DFT results

crystal	system	functional	remark	result
bare Ru(0001)	reaction RuCp2 → C10H9Ru* + H* (by C-H scission; RuCp2 = bis(cyclopentadienyl)ruthenium) at a full inhibitor layer of butanal (bound by butanal → C4H7O* + ½ H2; 3.8 per nm²), 1.57 nm² cell	optB88-vdW//r2SCAN+rVV10	not checked against measurements; the inhibitors move aside, over an unknown barrier	ETS relative to the separated reactants 1.07 eV; surface reaction barrier starting from the adsorbed state 1.90 eV; shift of the transition-state energy by the inhibitor, inhibited less uninhibited surface, each at its best site 2.63 eV; adsorbed-product state energy with respect to the isolated reactants -0.29 eV
amorphous SiO2 with 4.1 OH/nm²	reaction O-H* + Ru(EtCp)2 → O-Ru(EtCp)* + EtCpH (Ru(EtCp)2 = bis(ethylcyclopentadienyl)ruthenium) at a full inhibitor layer of butyltrihydroxysilane (bound by Si(nBu)(OH)3 + H* → SiC4H11O2* + H2O; 2.8 per nm²), 1.45 nm² periodic slab model	HSE06-D3(BJ)//r2SCAN+rVV10	not checked against measurements; from a constrained structure, not a true saddle; one patch of a glass that a learned potential made; the slab has a lower form	ETS relative to the separated reactants 2.50 eV; surface reaction barrier starting from the adsorbed state 3.38 eV
bare Cu(111) surface	reaction HfCp(NMe2)3 → C11H22HfN3* + H* (by C-H scission; HfCp(NMe2)3 = (cyclopentadienyl)tris(dimethylamido)hafnium) at a full inhibitor layer of pivalic acid (bound by tBuCOOH → C5H9O2* + ½ H2; 3.4 per nm²), 1.48 nm² periodic slab model	r2SCAN+rVV10	not checked against measurements; an unconfirmed saddle; the inhibitors move aside, over an unknown barrier	ETS relative to the separated reactants 0.90 eV; surface reaction barrier starting from the adsorbed state 1.52 eV; shift of the transition-state energy by the inhibitor, inhibited less uninhibited surface, each at its best site 1.54 eV
bare Co(0001)	reaction Ru(EtCp)2 → Ru(EtCp)* + EtCp* (Ru(EtCp)2 = bis(ethylcyclopentadienyl)ruthenium) at a full inhibitor layer of (dimethylamino)trimethylsilane (bound by SiMe3(NMe2) → SiC5H14N* + ½ H2; 2.0 per nm²), less one molecule per cell,, 1.47 nm² cell	optB88-vdW//r2SCAN+rVV10	not checked against measurements; from a constrained structure, not a true saddle	ETS relative to the separated reactants -0.25 eV; surface reaction barrier starting from the adsorbed state 1.25 eV; shift of the transition-state energy by the inhibitor, inhibited less uninhibited surface, each at its best site 0.20 eV
bare Mo(110)	reaction MoO2(acac)2 → MoO2(acac)2* (between the inhibitors; MoO2(acac)2 = bis(acetylacetonato)dioxomolybdenum) at a full inhibitor layer of bis(dimethylamino)dimethylsilane (bound by SiMe2(NMe2)2 → SiC6H17N2* + ½ H2; 2.0 per nm²), 1.54 nm² cell	rev-vdW-DF2//r2SCAN+rVV10	not checked against measurements; the inhibitors move aside, over an unknown barrier; the top may be a constrained point on the way into the layer	ETS relative to the separated reactants 0.34 eV
amorphous Si3N4 with 4.3 NH2 and 4.3 NH per nm²	reaction N-H* + HfCl4 → N-HfCl3* + HCl at a full inhibitor layer of benzenethiol (bound by PhSH + NH2* → C6H5S* + NH3; 3.4 per nm²), 1.16 nm² cell	optB88-vdW//r2SCAN+rVV10	not checked against measurements; its edge-sharing tetrahedra may be unusually reactive; one patch of a glass that a learned potential made; the slab has a lower form	ETS relative to the separated reactants 1.18 eV; surface reaction barrier starting from the adsorbed state 1.77 eV; shift of the transition-state energy by the inhibitor, inhibited less uninhibited surface, each at its best site 2.41 eV; adsorbed-product state energy with respect to the isolated reactants 1.15 eV; ΔEr for non-interacting reactants going to non-interacting products 1.44 eV
bare W(110) surface	reaction MoCl5 → MoCl4* + Cl* at a full inhibitor layer of acetic acid (bound by AcOH → C2H3O2* + ½ H2; 7.4 per nm²), less one molecule per cell,, 1.48 nm² periodic slab model	optB88-vdW//r2SCAN+rVV10	not checked against measurements; the inhibitors move aside, over an unknown barrier	ETS relative to the separated reactants -0.56 eV; shift of the transition-state energy by the inhibitor, inhibited less uninhibited surface, each at its best site 5.43 eV
amorphous TiO2 with 4.1 OH/nm²	reaction [C2H3O2]* + Ru(tmm)(CO)3 → [C2H3O2]Ru(tmm)(CO)2* + CO (Ru(tmm)(CO)3 = tricarbonyl(trimethylenemethane)ruthenium) at a full inhibitor layer of acetic acid (bound by AcOH + OH* → C2H3O2* + H2O; 4.1 per nm²), 1.46 nm² periodic slab model	optB88-vdW//r2SCAN+rVV10	not checked against measurements; an unconfirmed saddle; one patch of a glass that a learned potential made	ETS relative to the separated reactants 0.90 eV; surface reaction barrier starting from the adsorbed state 1.88 eV